r²SCAN-D4//ωB97X-D3(BJ) run on dissociative ionization of gaseous FeCl(CO)2 by electron impact to give FeCl(CO) + CO⁺ + 2 e⁻ (remark: not checked against measurements; a ground state's spin is unsure) finished: Eth (thermochemical, 0 K) = 14.89 eV
HSE06 (partly with r²SCAN force constants) + T-matrix and Boltzmann transport run on bixbyite In2O3, H interstitial (H_i), charge state +1, free-carrier scattering neglected, defect concentration 1 × 10²⁰ cm⁻³, T = 300 K, RTA (remark: the same calculation in r2SCAN missed its lab check on dopants that give free carriers; the defect's scattering is probably a little low) finished: cut-off frequency below which phonon modes account for 50% of the lattice heat conduction = 1.5 THz, Λph at 50% cumulative κph = 130 nm
ωB97M(2) with measured sublimation enthalpies and rev-vdW-DF2's formation energy of the solid run on reaction Nb(CH3O)5(g) + 2 SiH3CH3(g) → NbSi2(s) + 5 HCHO(g) + 9/2 H2(g) + 2 CH4(g) (remark: the same calculation in ωB97M-V missed its lab check) finished: heat of reaction at 298 K (ΔH) = 5.40 eV
r²SCAN molecular dynamics run on Al2O3, recoiling Al atom, corundum structure, bonded to 6 O, 190-atom cell at 0 K, kicked along [0.05 0.95 -1 -0.04], 38° from pointing at a bonded neighbour, on a line that passes 0.8 Å from the O atom 4.3 Å ahead, one trajectory after a recoil of 17.2 eV finished: PKA displacement at t = 4.12 fs = 0.45 Å, PKA displacement at t = 5.21 fs = 0.56 Å, PKA displacement at t = 7.58 fs = 0.77 Å, PKA displacement at t = 11.85 fs = 1.09 Å, PKA displacement at t = 17.23 fs = 1.41 Å, PKA displacement at t = 24.11 fs = 1.72 Å
TASK run on O vacancy near the monoclinic-ZrO2(001)/amorphous-SiO2 interface, site in the amorphous SiO2 film, 4.9 Å off interface 1, CN = 2 (Si) (remark: one site in one model; a metastable level in HSE06; the same calculation in HSE06 missed its lab check) finished: defect level (+2/+1) measured from the valence band edge of monoclinic ZrO2 = 1.35 eV, defect level (+1/0) measured from the valence band edge of monoclinic ZrO2 = 0.84 eV
optB88-vdW//rev-vdW-DF2 run on splitting of chemisorbed CH3CNC(CH2)CH2 into adsorbed CH2C(CH2)NCCH2 and a hydrogen adatom on Al-terminated θ-CuAl2(001) (remark: the same calculation in rev-vdW-DF2 missed its lab check; the surface itself rearranges) finished: Ea from the adsorbed reactant = 0.92 eV
scalar-relativistic MP2 run on isolated neutral Ar–Ba diatomic system, lowest-energy spin-unrestricted solution found (remark: unlike r2SCAN's) finished: N↑ − N↓ at 1 Å separation = 0.00, N↑ − N↓ at 1.2 Å separation = 0.00, N↑ − N↓ at 1.3 Å separation = 2, N↑ − N↓ at 1.5 Å separation = 0.00
PBE0-D3(BJ)/SMD//B3LYP-D4 with 12 explicit outer waters run on dissociation of [Ce(C2HO4)(H2O)7]²⁺ into [Ce(C2O4)(H2O)6]⁺, H2O and H⁺ in water, ligand, in any protonation state: oxalate (remark: the same calculation in ωB97M-V/SMD missed its lab check; the method's mean absolute error on like measurements is 2.2 log units) finished: negative base-10 logarithm of the acid dissociation constant at 25 °C = -1.4
r²SCAN+rVV10 run on rutile TiO2 with 2 Y for Ti and 1 O vacancy in 8 formula units, lowest arrangement found, (110) film clamped to the lattice of MoO2, space group P1 (remark: not checked against measurements; the rutile cell is partly reconstructed; functionals give different space groups; for one orientation of the dopants) finished: ΔE_strain relative to the unstrained structure = 216.9 meV per formula unit, mean in-plane stress σ∥ (tension positive) = -0.3 GPa, εin-plane imposed through the basal lattice constant (tensile strain positive) = 2.34 %, in-plane strain imposed via lattice parameter c (positive = tensile) = -11.35 %
DD-RSH-CAM run on monoclinic HfO2, H incorporated on the O sublattice (H_O), at the 4e position, surrounded by 3 hafnium and 1 oxygen atoms averaging 2.19 Å away (remark: a charge may not be stable; this method missed its lab check on levels) finished: spectral width of the emission at T = 300 K (h⁺ capture, initial q = 0) = 0.67 eV
r²SCAN+rVV10 run on bare Mo(110), reaction Hf(MeCp)2Me(OMe) → Hf(MeCp)2Me* + OMe* (Hf(MeCp)2Me(OMe) = methoxo(methyl)bis(methylcyclopentadienyl)hafnium), 1.12 nm² cell (remark: this method missed its lab check on barriers; a higher saddle may lie on the way; crowded by its periodic images) finished: transition-state energy relative to the separated reactants = -2.16 eV
LDA run on wurtzite AlN with Lu on 25% of the cation sites, stress-free, one quasi-random Al36Lu12N48 cell (remark: not checked against measurements) finished: unit-cell parameter a = 3.239 Å, unit-cell parameter c = 5.028 Å
r²SCAN with semicore states run on amorphous gallium zinc oxide with an atomic Ga:Zn ratio of 1:1, Zn atom (bonded to 4 O at 1.88 to 2.01 Å), pristine, quenched model 2 (remark: such values missed their lab check; a learned potential made the glass) finished: ⁶⁷Zn C_Q = -20.6 MHz
transition-state theory on rev-vdW-DF2//r²SCAN+rVV10 run on bare Cu(111), reaction SiMe3Cl → SiMe3* + Cl* (SiMe3Cl = chlorotrimethylsilane), 0.88 nm² cell, gas at 10 Pa (remark: this method missed its lab check on sticking probabilities; the product can fall back, so it assumes a further step that takes 1 s) finished: lg(r_net / s⁻¹) per site, competing pathways excluded, T = 150 °C = -7.1, lg(r_net / s⁻¹) per site, competing pathways excluded, T = 250 °C = -7.1, lg(r_net / s⁻¹) per site, competing pathways excluded, T = 350 °C = -7.9, lg(r_net / s⁻¹) per site, competing pathways excluded, T = 450 °C = -8.4
RPBE on r²SCAN geometries run on NiAl [Pm-3m], Pt migration by the vacancy mechanism, on Ni's site, paired with a vacancy of Ni (remark: not checked against measurements) finished: solute–vacancy binding energy (positive = attractive) = 0.11 eV
PW6B95-D3(BJ)//ωB97X-D3(BJ) run on complex formed between HfI4 and SiH(NH2)3 in the gas phase before they react to yield HfHI3 and SiI(NH2)3, singlet; second reactant: a molecular model of a hydride on nitride; surface modeled: silicon nitride (remark: not checked against measurements) finished: ΔH_298 with respect to the isolated reactants = -98.5 kJ mol⁻¹